Sn2ZrPtS4Se4, neutral tin-on-selenium antisite (Sn(Se)) (next to 2 Sn and 1 Zr) in a sheet, cell size N_atoms = 36 by DFT-r2SCAN (remark: doubtful) => WF 4.9 eV
H5P3O10 [P-1] by DFT-r2SCAN (remark: doubtful) => hole eff. mass (directional harmonic avg.) 6.325 mₑ
ThCr2Si2-type BaPd2As2 [I4/mmm], Co substituting for Pd, 1 in 10 by DFT-PBEsol => DOS near E_F (about ±0.4 eV) 0.566 states/eV per atom, near-E_F spin polarization -5.59 %, net magnetic moment of the simulation cell (spin only) 0.661 μ_B, maximum atom-resolved spin moment 0.594 μ_B
trigonal MgZn2Te3 [P3m1, #156], (11-20) surface, 8.7 Å thick by DFT-PBEsol => E_surf 0.3 J/m2
monoclinic WMoS3Se [Cm, #8], sheet, thickness of 2 layers by PBE+D3(BJ) => cleavage energy 0.6 J/m2
SnGeSeTe [Cm], (010) surface, 6.3 Å film by DFT-PBEsol => average nearest-neighbor distance 2.646 Å, height difference between the highest and lowest nuclei in the film 4.378 Å, closest atom–atom distance 2.560 Å
cubic MoRuSi [F-43m, #216] by r2SCAN+rVV10 => DOS near E_F (about ±0.2 eV) 0.152 states/eV per atom, mean carrier speed at the Fermi energy 3.387 10⁵ m/s
orthorhombic NaLiH4N2 [Fdd2, #43] by DFT-PBEsol => unit-cell parameter a 7.352 Å, length of lattice vector b 8.436 Å, c lattice constant 9.330 Å, density 1.423 g/cm^3, average nearest-neighbor distance 1.336 Å, average distance from Na to its 15 nearest neighbors 2.649 Å
monoclinic TiSn2Se6 [C2/m, #12], sheet, thickness of 2 layers by PBE+D3(BJ) => average nearest-neighbor distance 2.632 Å, separation of the outermost nuclei along the surface normal 9.363 Å, mean interlayer d-spacing 5.985 Å
SnSi3C2Ge2 [P3m1], In substituting for Sn, 1 in 4 by r2SCAN+SOC => DOS near E_F (about ±0.4 eV) 0.095 states/eV per atom
rhombohedral Ga2TeSe [R3m, #160], sheet, layer number N = 1 by DFT-PBE => hole eff. mass (directional harmonic avg.) 0.191 mₑ
NiSi, (100) film, approx. thickness 10 Å, Ge instead of the outermost Si by DFT (LDA) => average nearest-neighbor distance 2.269 Å, separation of the outermost nuclei along the surface normal 9.516 Å, separation between a replacement atom and the closest atom in the rest of the thin film 2.366 Å
monoclinic W4S3O5 [Cm, #8] by r2SCAN+rVV10 => volume per atom 15 Å^3/atom
trigonal Hf2SnS6 [P-3m1, #164], neutral sulfur vacancy (V(S)) (site 1 of 3), cell size N_atoms = 36 by r2SCAN+D3(BJ) => average displacement of first-nearest-neighbor atoms away from the defect site 0.068 Å, displacement d_max of the most displaced host atom 0.069 Å
monoclinic Sn3S4Se2 [Cm, #8] by PBE+D3(BJ) => mean interlayer d-spacing 5.884 Å
rhombohedral NbSiC2 [R3m, #160], (11-20) surface, 9.6 Å thick by DFT-PBEsol => E_surf 1.9 J/m2
cubic Fe3Mo [Fm-3m, #225] by DFT-PBE (remark: doubtful) => alloy formation energy referenced to the Im-3m phases of molybdenum and iron 59.03 meV per atom
monoclinic In2GaAsP2 [Cc, #9], (010) surface, 12.3 Å thick by HSEsol => electron affinity χ 3.9 eV
tetragonal Ni2MnGa [I4/mmm, #139], (100) surface, 3.8 Å thick by DFT-PBE => E_surf 1.7 J/m2
rhombohedral Sn2STe [R-3m, #166], (11-20) surface, 8.5 Å thick by DFT-r2SCAN => electron affinity χ 3.8 eV
MoIrCuAl6 [I4mm], (100) surface, 8.0 Å film by DFT (LDA) => computed E_g 0.0 eV
Al5PAs3Sb [P1], neutral Al vacancy (next to 1 As, 2 P and 1 Sb), 30-atom cell, from the pure elements by DFT-PBEsol => formation energy E_f 3.5 eV
TaW2N3 [R32], Bi substituting for Ta, under +2% of biaxial strain in the (0001) plane, 1 in 4 by PET-OMAD-S (machine-learned potential) => ΔE_sub 6.3 eV
orthorhombic TiCrO4 [Cmmm, #65] by PET-OMat-S (machine-learned potential) => lowest zone-centre optic mode frequency (negative when imaginary) -254.3 cm-1
orthorhombic HfTi3 [Imm2, #44] by DFT-PBE => DOS near E_F (about ±0.4 eV) 1.242 states/eV per atom, direction-averaged Drude plasma frequency 3.673 eV, ρ_0λ averaged over transport directions 12.57 10⁻¹⁶ Ω m², alloy formation energy referenced to the P63/mmc phases of hafnium and titanium 34.39 meV per atom
tetragonal Mg2Ni [I4/mcm, #140] by DFT (LDA) => unit-cell parameter a 6.093 Å, c lattice constant 5.201 Å, density 3.692 g/cm^3, average nearest-neighbor distance 2.594 Å, closest atom–atom distance 2.594 Å; vs lab value: Mg2Ni (Mg2Ni type, P6222): density 3.46 g/cm³
tetragonal RuIrGaAl [P4mm, #99], (110) surface, 6.3 Å thick by DFT-PBEsol => average nearest-neighbor distance 2.552 Å, height difference between the highest and lowest nuclei in the film 4.544 Å, closest atom–atom distance 2.519 Å
monoclinic NaOH, chlorine dopant on an oxygen site (Cl(O)), substituted fraction x = 1/8 by DFT-HSE06 (remark: doubtful) => net magnetic moment of the simulation cell (spin only) 0.000 μ_B, maximum atom-resolved spin moment 0.000 μ_B
2H-MoS2 [P63/mmc], Bi substituting for Mo, 1 in 8 by DFT (LDA) (remark: doubtful: it includes the strain energy of another functional's geometry) => ΔE_sub 6.6 eV
tetragonal IrCo2Ga3 [P4/mmm, #123] by DFT-PBEsol => magnetic moment 0.1 μB/atom
diopside (CaMgSi2O6) [C2/c, #15] by mBJ => conduction-band effective mass 0.52 mₑ
tetragonal Cs2Li2Br3Cl [P4mm, #99] by revPBE+D3(BJ) => bulk modulus B_0 15 GPa